Formula  Case  Functional  Length of its F-Si bond to the surface (before the kick) [Å]  Bader charge of the kicked F (before the kick) [e]
H-passivated Si(111) (one H per top-layer Si) after substitution of F for H at 0.9 nm⁻²  recoil ejection of F from the surface, topmost F, bonded to 1 surface Si atom, initial velocity along the outward normal, 1.15 nm² supercell, T = 0 K  DFT-r2SCAN  1.63  -0.86